DFT results

Calculations on Li3Pd4Pb [P4/mmm] with PBEsol, from the Fermi surface yield a mean plasma energy ħω_p of 5.78 eV.
Calculations on Na3GaP2 [Ibam] with r2SCAN yield a volume per atom of 22.6 Å^3/atom.